Calculated properties

delafossite CuInO2 in R-3m was studied in r2SCAN meta-GGA, where its density equals 6.39 g/cm³, its energy above competing phases equals 21 meV/atom and its cohesive energy equals 4.32 eV/atom.
AgMgGaSe3 in Cm was studied in r2SCAN+rVV10, where its density equals 4.84 g/cm³, its energy above competing phases equals 37 meV/atom and its cohesive energy equals 3.48 eV/atom.
TiTaN in P3m1, #156 was studied in r2SCAN meta-GGA, where its density equals 10.52 g/cm³, its energy above competing phases equals 45 meV/atom, its cohesive energy equals 7.05 eV/atom and its states at Fermi level equals 0.26 per eV per atom.
melilite-type Sr$_{2}$MgGe$_{2}$O$_{7}$ was studied in r2SCAN meta-GGA, where its density equals 4.27 g/cm³, its energy above competing phases equals -10 meV/atom and its cohesive energy equals 5.36 eV/atom.